A (100)-oriented slab of SrIr₂Si₂ (slab thickness of about 8 Å, surface indexed in the ordered cell) was studied in DFT (PBEsol), where its work function equals 3.82 eV.
A (100) film of Zr4N5 (about 11 Å thick, with P for the outermost N) was studied in DFT (PBEsol), where its work function equals 4.38 eV.
Within optB86b-vdW, a free-standing 2D crystal of Sb₃Se₄ (R3̄m) (N = 2 layers) is found to have a work function of 4.66 eV.
A (11-20) film of CuCoS2 (about 12 Å thick (on the ordered crystal's own axes), with Cd for the outermost Co) was studied in hybrid DFT (HSE06) (remark: doubtful: this k-mesh is coarse for a metal), where its work function equals 5.35 eV.
The (100) facet of Ti₂Mo₃ (C2/m) (slab thickness = 6.3 Å) was studied in r2SCAN+rVV10, where its work function equals 3.48 eV.
The (001) facet of In₂Sn (C2/m) (slab thickness = 13.0 Å) was studied in DFT (PBEsol), where its work function equals 4.17 eV.
Within DFT (LDA), the (110) surface of V2Mo (I4/mmm) (8.5 Å film) is found to have a work function of 5.14 eV.
The (100) facet of Ti₄NiBi₂ (I4/mcm) (slab thickness = 10.5 Å) was studied in DFT (r2SCAN), where its work function equals 4.26 eV.
The (100) facet of Ag₂CuSnSe₄ (I4̄2m) (slab thickness = 5.7 Å) was studied in DFT (LDA), where its work function equals 5.21 eV.
Within DFT (r2SCAN), the (001) facet of Pd₂Ni (I4/mmm) (slab thickness = 21.8 Å) is found to have a work function of 4.90 eV.
The (101) facet of NbMo₄Cr (P4/mmm) (slab thickness = 11.8 Å) was studied in DFT (r2SCAN), where its work function equals 3.79 eV.
The (010) facet of La₃FeAu (C2/m) (slab thickness = 3.8 Å) was studied in HISS, where its work function equals 2.31 eV.
The (112̄0) facet of Zr₂O (P3̄m1) (slab thickness = 6.5 Å) was studied in r2SCAN+rVV10, where its work function equals 3.03 eV.
The (001) facet of Pd₈Zn₂As (Immm) (slab thickness = 13.2 Å) was studied in DFT (r2SCAN), where its work function equals 4.94 eV.
Within vdW-DF2, the (100) facet of Sr₂MgIn₂ (P4/mbm) (slab thickness = 15.8 Å) is found to have a work function of 3.01 eV.
Within hybrid DFT (HSE06), the (10-10) surface of Sc3Ru2Ir (P-3m1) (3.9 Å film) is found to have a work function of 2.65 eV.
The (010) facet of Co₃Cu₄ (Imm2) (slab thickness = 8.9 Å) was studied in BLYP, where its work function equals 4.17 eV.
Within HISS+SOC, a (10-10) film of Pd2AuCuSn4 (about 11 Å thick, with In for the outermost Sn) is found to have a work function of 4.07 eV.
The (010) facet of Sn₅S₆ (C2/m) (slab thickness = 5.6 Å) was studied in r2SCAN+rVV10, where its work function equals 4.90 eV.
Within hybrid DFT (HSE06), the (110) facet of CoNi₅Cu₄ (P4/mmm) (slab thickness = 3.5 Å) (remark: doubtful: the cells may be in different spin or electronic states, so their differences needn't come from the stated change) is found to have a work function of 4.27 eV.
The (101̄1) facet of MgNi₆Ge₆ (P6/mmm) (slab thickness = 11.4 Å) was studied in r2SCAN+rVV10, where its work function equals 3.94 eV.
The (001) surface of SrLaCo (Cmcm) (5.9 Å film) was studied in DFT (r2SCAN), where its work function equals 2.43 eV.
The (110) facet of ScTiCu₄Al₂ (I4₁/amd) (slab thickness = 6.4 Å) was studied in DFT (PBEsol), where its work function equals 4.10 eV.
The (001) facet of ZrAgAl (Cmcm) (slab thickness = 10.8 Å) was studied in hybrid DFT (HSE06), where its work function equals 3.84 eV.